Calculated properties

With r²SCAN+rVV10, we obtain for AgNb2S4 (P3m1) a geometric thickness of one layer (without vdW radii) of 10.36 Å, a strain ε of the layer when freed from the bulk of 0.0 %, a bulk interlayer spacing of 13.39 Å and a minimum interlayer atom–atom distance of 3.59 Å.